At the SevenNet-l3i5 (machine-learned potential) level, Cs₂KOBr (P4/mmm, #123) shows a min. optical phonon freq. at Γ (imag. as negative) of -31.32 cm⁻¹. According to GGA-PBEsol, Mg₂PbS₃ (P3̄m1, #164) has a min. optical phonon freq. at Γ (imag. as negative) of 73.20 cm⁻¹, an orientationally averaged electronic relative permittivity εr,∞ of 7.907, a lattice thermal conductivity at 300 K, averaged over x, y and z of 2.533 W/m-K, a lattice thermal conductivity κ⊥ (normal to c) at 300 K of 2.640 W/m-K, a c-axis lattice thermal conductivity at 300 K of 2.318 W/m-K and an isotopically pure lattice thermal conductivity κ_pure at 300 K, averaged over x, y and z of 2.550 W/m-K. At the GGA-PBEsol level, ordered AlP₀.₂₅Sb₀.₇₅ (P4̄m2, #115) shows a min. optical phonon freq. at Γ (imag. as negative) of 54.73 cm⁻¹, a lattice thermal conductivity at 300 K, averaged over x, y and z of 22.01 W/m-K, a lattice thermal conductivity κ⊥ (normal to c) at 300 K of 24.14 W/m-K, a c-axis lattice thermal conductivity at 300 K of 17.74 W/m-K and an isotopically pure lattice thermal conductivity κ_pure at 300 K, averaged over x, y and z of 22.31 W/m-K. At the GGA-PBEsol level, Ir₂RhAg (Pmm2, #25) shows a min. optical phonon freq. at Γ (imag. as negative) of 109.1 cm⁻¹, an EPC constant λ of 0.320 and an electron MFP at 300 K of 6.274 nm. At the GGA-PBEsol level, SrThBr6 (R-3) shows a min. optical phonon freq. at Γ (imag. as negative) of 33.11 cm⁻¹, an orientationally averaged electronic relative permittivity εr,∞ of 3.463, a direction-averaged n(0) of 1.861 and a birefringence (ne − no) of 0.008. At the r2SCAN meta-GGA level, In₃Ga₅P₂As₆ (R3m, #160) (biaxial ε∥ = -0.8%, (0001) plane) shows a min. optical phonon freq. at Γ (imag. as negative) of 27.11 cm⁻¹. At the HSE06 hybrid DFT level, HfNi2Si3 (P-4m2) shows a min. optical phonon freq. at Γ (imag. as negative) of 114.5 cm⁻¹. At the HSE06 hybrid DFT level, CaLaPdGa (F4̄3m, #216) shows a min. optical phonon freq. at Γ (imag. as negative) of 44.89 cm⁻¹. According to r2SCAN+rVV10, Cd₂MnI₅Cl (Cm, #8) has a min. optical phonon freq. at Γ (imag. as negative) of 38.05 cm⁻¹. According to GGA-PBEsol, Lu₂N (R3̄m, #166) has a min. optical phonon freq. at Γ (imag. as negative) of 107.2 cm⁻¹, an e-ph resistivity at 300 K (I ∥ ab) of 20.34 μΩ-cm, a phonon-induced electrical resistivity in the c direction at 300 K of 63.94 μΩ-cm, an EPC constant λ of 0.349 and an electron MFP at 300 K of 5.635 nm. According to SevenNet-l3i5 (machine-learned potential), Mg₃Sc₄Rh (P4/mmm, #123) has a min. optical phonon freq. at Γ (imag. as negative) of 50.82 cm⁻¹. According to PET-OMat-S+D3(BJ) (machine-learned potential), Mg2Cd2Se2TeS (P1) has a min. optical phonon freq. at Γ (imag. as negative) of 44.76 cm⁻¹. According to HSE06 hybrid DFT, ZnMnSn (P4/nmm) (remark: not the ground state) has a min. optical phonon freq. at Γ (imag. as negative) of 66.40 cm⁻¹. At the r2SCAN meta-GGA level, ZnCdGa₄O₈ (C2/m, #12) (sheared by +3.6% between the [001] and [010] axes) shows a min. optical phonon freq. at Γ (imag. as negative) of 75.70 cm⁻¹, an orientationally averaged electronic relative permittivity εr,∞ of 4.162 and a direction-averaged n(0) of 2.040. At the rVV10 level, P₄Se₃ (R3̄m, #166) shows a min. optical phonon freq. at Γ (imag. as negative) of -31.10 cm⁻¹. At the PET-OMat-S (machine-learned potential) level, CaHfNi₂ (P4/mmm, #123) shows a min. optical phonon freq. at Γ (imag. as negative) of 89.98 cm⁻¹.